tetragonal ScAuIn5 (P4/mmm, No. 123), -3% uniaxial strain along [001] by r2SCAN => average lateral strain 1.115 %
tetragonal Ge2SiN4 (I-42d, No. 122), -1% uniaxial strain along [001] by HSE06 => average lateral strain 0.350 %
hexagonal SmCo3B2 (P6/mmm, No. 191), -2.4% uniaxial strain along [0001] by PBEsol => average lateral strain 1.067 %
hexagonal In2Bi3Sb (P-6m2, No. 187), -4.5% uniaxial strain along [0001] by r2SCAN (remark: doubtful: the k-mesh, or the interpolation on it, may be too coarse) => average lateral strain 0.643 %
In3GaN3Sb (P3m1), +1.5% uniaxial strain along [0001] by r2SCAN+rVV10 => average lateral strain -0.090 %
tetragonal Ca2Au4Zn3Ga (P-4m2, No. 115), -1.5% uniaxial strain along [110] by r2SCAN => average lateral strain 0.541 %
tetragonal CaAg2GeS4 (I-42m, No. 121), -1% uniaxial strain along [001] by HSE06 => average lateral strain 0.246 %
hexagonal Ti3Pd2PtIn3 (P-62m, No. 189), +2.4% uniaxial strain along [0001] by r2SCAN => average lateral strain -0.703 %